compound	space group	system	theory	remark	result
FeO3V	No. 161	-	HSE03	-	largest local magnetic moment (spin contribution) 4.139 Bohr magnetons; mixing enthalpy with respect to R-3c Fe2O3 and R-3c V2O3 -173.4 meV per atom
AlAs5In4	No. 44	-	r2SCAN	-	calculated smallest valence-to-conduction band gap at the same k-point 0.477 eV
GaPd2Zr	No. 225	-	PBEsol+DMFT	-	largest long-lived d-shell local moment in the paramagnetic state 0.025 Bohr magnetons; max. instantaneous d moment 0.786 Bohr magnetons; m*/m_band 1.018
AlMoTi	No. 194	with the lattice vectors of TiNbAl	r2SCAN	-	near-Fermi-level density of states (DOS, window half-width ≈ 0.2 eV) 0.561 states/eV per atom; direction-averaged Drude plasma frequency 3.908 eV; ωp (basal plane) 4.179 eV; ωp ∥ c 3.298 eV; directionally averaged resistivity–mean free path product 14.26 10⁻¹⁶ Ω m²; basal-plane ρλ 12.87 10⁻¹⁶ Ω m²
Ti2Ta2N3	I4/mmm	-	HSEsol	-	calculated energy band gap 0.00 eV
AlLiMg2O4	No. 121	-	MACE-MPA-0 (machine-learned potential)	-	cell volume per atom 11.4 Å^3/atom
MgSn	No. 187	-	r2SCAN	-	mass density 4.934 g cm⁻³; mean nearest-neighbour distance 3.118 Å; unit-cell edge length a 3.380 Å; unit-cell edge length c 4.865 Å; average Mg-site bond length (12 nearest neighbors) 3.249 Å
Ta3Ti	No. 123	-	N12-SX	-	calculated energy band gap 0.00 eV
C4GeHf2Ti	No. 156	-	B3LYP	-	calculated energy band gap 2.23 eV
Bi8Pd3Rh	No. 12	-	r2SCAN	doubtful: the cell and its end members may not have kept one structure	mixing enthalpy with respect to I4/mmm Bi2Pd and I4/mmm Bi2Rh -10.54 meV per atom
NbCoPd	Imm2	-	PET-OMat-S (machine-learned potential)	doubtful	bulk modulus B 181 GPa
AgScSe2	No. 10	-	HSE06	-	calculated energy band gap 1.91 eV